Simulation summary

Ca2CuGa4Ni3 [P-4m2, no. 115] was studied in r2SCAN meta-GGA, where its shear modulus equals 21.5 GPa, its Young's modulus equals 60.1 GPa, its Poisson ratio equals 0.39, its density equals 5.96 g/cm³, its hydrostatic bulk modulus equals 93.9 GPa and its universal anisotropy index equals 1.7.
MgPt2Sn2 [C2/m, no. 12] was studied in r2SCAN meta-GGA, where its width of hyperbolic range equals 0.00 eV and its mean interband ε2 from 800 to 2500 nm equals 20.